compound	symmetry	system	theory	remark	electron effective mass [m_e]	observed
trigonal GeTiO4	P312, trigonal	-	PBEsol	-	1.82	-
monoclinic carbon dioxide	C2, monoclinic	-	PBEsol	doubtful	1.81	-
trigonal Mg2ZnO3	P-3m1, trigonal	+0.5% biaxial strain in the (11-20) plane	optB88-vdW	-	0.30	-
cubic CsRbAgAsCl6	F-43m, cubic	on the lattice of CsRbAgSbCl6	TPSS	-	0.35	-
chalcopyrite NaPN2	I-42d, tetragonal	-	PBEsol	-	0.88	-
PbGe4STe4	R3m	-	rVV10	-	0.23	-
AlTaO4	Cmc21	-1.5% biaxial strain in the (001) plane	PBEsol	doubtful	2.18	-
monoclinic Li5TaO5	C2/m, monoclinic	-	LDA	doubtful	0.87	-
Ba2H3NO6	P-62m	-	PBEsol	-	3.35	-
β-silver orthovanadate	-	-	PBE	-	0.69	-
vacancy-ordered double perovskite cesium hexachloroplatinate(IV)	-	-	GLLB-SC	-	1.03	-
Al2PAs	P3m1	+3% uniaxial strain along [0001]	PBE	-	0.32	-
ScNbO4	P-4m2	-	PBEsol	doubtful	0.60	-
high quartz (silicon(IV) oxide)	-	+1.2% biaxial strain in the (10-10) plane	WC	doubtful: the result may have an error that comes from the set-up or the analysis	1.35	SiO2 (amorphous): electron mass = 0.5 m_e (film, tunnelling effective mass, thermally grown thin oxide, Fowler-Nordheim tunnelling)
Al3NO3	R-3m	-	PBEsol+U	-	0.36	-
orthorhombic ZrSi2O6	C222, orthorhombic	+1.5% shear strain between [001] and [100]	PBE	-	0.64	-